PBE run on PtWS₂Te₂ (#8) finished: volume = 23.8 A^3/atom
rVV10 run on VHf₃S₈ (#164), (0001)-plane biaxial strain: +1% finished: volume = 21.9 A^3/atom
PBE run on ScInN2 (R-3m) finished: static dielectric constant κ = 48.8
LDA run on ZrN (F-43m) finished: volumetric mass density = 5.941 g/cm3, ⟨dNN⟩ = 2.122 Å, unit-cell parameter a = 4.900 Å, smallest separation between any zirconium atom and another atom = 2.122 Å [measured: ZrN (phase not stated): density 7.09 g/cm³ (cubic)]
r²SCAN run on AlScLu₂O₆ (#123) (remark: doubtful: it includes the strain energy of another functional's geometry) finished: E_f = -3.27 eV atom⁻¹
PBEsol run on SnGe₃Te₄ (#6), (001)-plane biaxial strain: +3% finished: theoretical band gap = 0.40 eV
PBE run on ScSbTe₃ (#71), at 4 GPa finished: volume = 28.5 A^3/atom
LDA run on AlGaIn₂O₆ (#8) finished: volume = 11.0 A^3/atom
PBEsol run on NbTaVC₃ (#156) finished: volume = 10.3 A^3/atom
PBE run on Ti₂Se₃S, two-dimensional structure, both in-plane lattice constants changed by +1.5% finished: ⟨dNN⟩ = 2.511 Å, vertical height h between the lowest and highest atoms = 3.245 Å, minimum first-shell distance around Ti = 2.430 Å, maximum first-shell bond length around titanium = 2.653 Å
PBE run on Nb₂CN (#25), (100)-plane biaxial strain: +2% finished: D(E) averaged from about 0.2 eV below to about 0.2 eV above EF = 0.586 states/eV per atom, average band velocity magnitude at EF = 3.458 10⁵ m/s, strain energy per atom = 17.88 meV atom⁻¹, average in-plane normal stress (+ tensile, − compressive) = 12.19 GPa
HSEsol run on BaK₂Si₄ (#46), (001)-plane biaxial strain: -0.75% finished: theoretical lowest direct band-gap energy E_dir = 1.851 eV
WC run on HfSiC₂ (#186), at 2.5 GPa finished: volume = 13.0 A^3/atom
PBE run on α-quartz-type CO₂, at 4 GPa finished: theoretical band gap = 6.33 eV
r²SCAN run on TiTaC₂ (#187) finished: volume = 11.8 A^3/atom
rev-vdW-DF2 run on Pt₅S₇Se₃ (#156), +0.8% [11̄00] uniaxial strain finished: strain energy per atom = 0.524 meV atom⁻¹, σ (uniaxial, tension positive) = 1.122 GPa
PBE+D3 run on ZnSiN₂ (#187) finished: D(E) averaged from about 0.2 eV below to about 0.2 eV above EF = 0.273 states/eV per atom, average band velocity magnitude at EF = 5.109 10⁵ m/s
PBEsol run on RbBr (#221), applied [001]–[110] shear of +6.75% finished: strain energy per atom = 3.612 meV atom⁻¹, shear stress τ = 0.515 GPa
LAK run on InBN₂ (#156) finished: theoretical band gap = 0.35 eV
MACE-MPA-0 (machine-learned potential) run on ZnHgMgTe₃ (#156) finished: volume = 33.8 A^3/atom
LDA run on NbTaLi₂O₆ (#5), (100)-plane biaxial strain: +2% (remark: doubtful) finished: hole eff. mass (directional harmonic avg.) = 1.516 mₑ
WC run on Sn2Ge5Te7 (C2/m) finished: E_f = -0.15 eV atom⁻¹
PBE run on In2B3N3P2 (Cm), at 5 GPa finished: theoretical band gap = 0.48 eV
PET-OMat-S+D3(BJ) (machine-learned potential) run on Ge3Si3N8 (P-6), +1.5% biaxial strain in the (0001) plane, other dimensions held finished: strain energy per atom = 7.776 meV atom⁻¹, average in-plane normal stress (+ tensile, − compressive) = 7.089 GPa
LDA run on ZrTaS₄ (#10), with the lattice vectors of TaPtS₄ finished: theoretical band gap = 0.00 eV
LAK run on AgCs₂SbBr₆ double perovskite finished: hole eff. mass (directional harmonic avg.) = 0.364 mₑ
SevenNet-0+D3(BJ) (machine-learned potential) run on AlAsO4 (P3121) finished: E_f = -2.03 eV atom⁻¹ [measured: formation enthalpy -1431.1 kJ/mol (298.15 K)]
PBE+rVV10L run on Cd2STe (P3m1) (remark: doubtful: the gap is so narrow that the bands may be crossed or inverted) finished: theoretical lowest direct band-gap energy E_dir = 0.067 eV
PBEsol run on Zn₄MgS₄Se (#160), [0001] axis strained by +4.5%, remaining dimensions unchanged finished: hole eff. mass (directional harmonic avg.) = 0.498 mₑ, strain energy per atom = 16.54 meV atom⁻¹, σ (uniaxial, tension positive) = 5.471 GPa
r²SCAN run on PdCo₃RuSi₁₀ (#44) finished: volume = 13.6 A^3/atom
PET-OMat-S (machine-learned potential) run on Ge₂Si₃C₅ (#156), (0001)-plane biaxial strain: -1.5% finished: volume = 10.9 A^3/atom
HSE06@PBE run on Ge₂ZrSnO₆ (#38) finished: theoretical lowest direct band-gap energy E_dir = 2.779 eV